Calculated properties

According to PBEsol+DMFT, tetragonal MnFe2Si (#123) has a long-time d-shell moment in the paramagnet (maximum over sites) of 3.184 μ_B and a max. d-shell μ_inst of 3.432 μ_B.

At the PBEsol+DMFT level, cubic TaNiGa (#216) shows a long-time d-shell moment in the paramagnet (maximum over sites) of 0.000 μ_B and a max. d-shell μ_inst of 1.052 μ_B.

According to PBEsol+DMFT, orthorhombic RhAs (#62) (-1.6% uniaxial strain along [001]) has a long-time d-shell moment in the paramagnet (maximum over sites) of 0.056 μ_B, a max. d-shell μ_inst of 1.192 μ_B and a QP mass enhancement of 1.086.

According to PBEsol+DMFT, ZrNbMn2Ge2 (P4mm) (on the lattice of ZrNbV2Ge2) has a long-time d-shell moment in the paramagnet (maximum over sites) of 2.575 μ_B and a max. d-shell μ_inst of 3.024 μ_B.

According to PBEsol+DMFT, rhombohedral Mo3Co3Cu (#160) (at 4 GPa) has a long-time d-shell moment in the paramagnet (maximum over sites) of 0.416 μ_B, a max. d-shell μ_inst of 1.751 μ_B and a QP mass enhancement of 1.537.

According to PBEsol+DMFT, rhombohedral Ti6AgSe8 (#148) has a long-time d-shell moment in the paramagnet (maximum over sites) of 0.372 μ_B, a max. d-shell μ_inst of 1.594 μ_B and a QP mass enhancement of 1.366.

According to PBEsol+DMFT, ScNi4In (F-43m) has a long-time d-shell moment in the paramagnet (maximum over sites) of 0.088 μ_B, a max. d-shell μ_inst of 1.009 μ_B and a QP mass enhancement of 1.460.

According to PBEsol+DMFT, trigonal AgNi3Cu2 (#164) has a long-time d-shell moment in the paramagnet (maximum over sites) of 0.317 μ_B, a max. d-shell μ_inst of 1.005 μ_B and a QP mass enhancement of 2.357.